{"compound": "TiSn3S8", "space_group": "R-3m", "system": "-2% biaxial strain in the (11-20) plane", "method": "r2SCAN", "energy relative to the unstrained cell [meV/atom]": 6.197, "mean in-plane stress, positive in tension [GPa]": -2.108}
{"compound": "tetragonal SnMg2S4", "space_group": "I-42m, no. 121", "system": "(100) in-plane biaxial strain of +1.2%", "method": "SevenNet-0 (machine-learned potential)", "energy relative to the unstrained cell [meV/atom]": 0.923, "mean in-plane stress, positive in tension [GPa]": 0.473}
{"compound": "orthorhombic Bi2TeO6", "space_group": "Cmce, no. 64", "system": "-3% (100) biaxial strain, out-of-plane dimension fixed", "method": "GAM", "energy relative to the unstrained cell [meV/atom]": 23.48, "mean in-plane stress, positive in tension [GPa]": -8.857}
{"compound": "hexagonal AuZnSb", "space_group": "P6_3mc, no. 186", "system": "+3% (0001) biaxial strain, out-of-plane dimension fixed", "method": "PET-OMat-S (machine-learned potential)", "energy relative to the unstrained cell [meV/atom]": 12.62, "mean in-plane stress, positive in tension [GPa]": 1.929}
{"compound": "monoclinic TaCrMg2N4", "space_group": "P2/m, no. 10", "system": "-1.5% [100] uniaxial strain", "method": "SevenNet-0 (machine-learned potential)", "energy relative to the unstrained cell [meV/atom]": 1.795, "uniaxial stress, positive in tension [GPa]": -3.666}
{"compound": "hexagonal Ga2Mo", "space_group": "P6_222, no. 180", "system": "(0001) in-plane biaxial strain of -0.75%", "method": "PET-OMat-S (machine-learned potential)", "energy relative to the unstrained cell [meV/atom]": 1.726, "mean in-plane stress, positive in tension [GPa]": -2.057}
{"compound": "orthorhombic lanthanum indate", "system": "(001) in-plane biaxial strain of +1.2%", "method": "PET-OMAD-S (machine-learned potential)", "energy relative to the unstrained cell [meV/atom]": 2.538, "mean in-plane stress, positive in tension [GPa]": 2.323}
{"compound": "trigonal AlCo2Si2", "space_group": "P-3m1, no. 164", "system": "(0001) in-plane biaxial strain of -2%", "method": "MACE-MPA-0 (machine-learned potential)", "energy relative to the unstrained cell [meV/atom]": 10.75, "mean in-plane stress, positive in tension [GPa]": -7.033}
{"compound": "monoclinic C2HgN2Se2", "space_group": "P2_1/c, no. 14", "system": "-2% [010] uniaxial strain", "method": "r2SCAN+D3(BJ)", "energy relative to the unstrained cell [meV/atom]": 0.350, "uniaxial stress, positive in tension [GPa]": -0.273}
{"compound": "monoclinic niobium ditelluride", "space_group": "C2/m, no. 12", "system": "(100) in-plane biaxial strain of -1.5%", "method": "PET-OMat-S (machine-learned potential)", "energy relative to the unstrained cell [meV/atom]": 2.551, "mean in-plane stress, positive in tension [GPa]": -1.053}
{"compound": "LiH2I", "space_group": "P21/m", "system": "+1.5% biaxial strain in the (001) plane", "method": "PET-MAD-S 1.6+D3(BJ) (machine-learned potential)", "energy relative to the unstrained cell [meV/atom]": 1.041, "mean in-plane stress, positive in tension [GPa]": 0.557}
{"compound": "Cu4In4Se7S", "space_group": "Imm2", "system": "-3.6% uniaxial strain along [010], other dimensions held", "method": "PBEsol", "energy relative to the unstrained cell [meV/atom]": 11.03, "uniaxial stress, positive in tension [GPa]": -3.990}
{"compound": "monoclinic Pb3STeSe", "space_group": "C2/m, no. 12", "system": "(100) in-plane biaxial strain of +1.2%", "method": "PBEsol", "energy relative to the unstrained cell [meV/atom]": 1.700, "mean in-plane stress, positive in tension [GPa]": 0.774}
{"compound": "rhombohedral Sn2Mo15Se19", "space_group": "R-3c, no. 167", "system": "(0001) in-plane biaxial strain of -3%", "method": "r2SCAN+rVV10", "energy relative to the unstrained cell [meV/atom]": 8.228, "mean in-plane stress, positive in tension [GPa]": -2.071}
{"compound": "Pb4STe3", "space_group": "P4/mmm", "system": "+2% uniaxial strain along [001]", "method": "PET-OMat-S (machine-learned potential)", "energy relative to the unstrained cell [meV/atom]": 3.494, "uniaxial stress, positive in tension [GPa]": 1.586}
{"compound": "hexagonal InCoSc3", "space_group": "P6_3/mmc, no. 194", "system": "-2.4% [1-100] uniaxial strain, lateral dimensions fixed", "method": "MACE-MPA-0 (machine-learned potential)", "energy relative to the unstrained cell [meV/atom]": 4.134, "uniaxial stress, positive in tension [GPa]": -2.771}